{"formula": "Cd2ScGe", "sg": "P4/mmm", "case": "on the lattice of Mg2ScGe", "xc": "GGA-PBEsol", "remark": "doubtful", "average band velocity magnitude at EF [10⁵ m/s]": 7.418}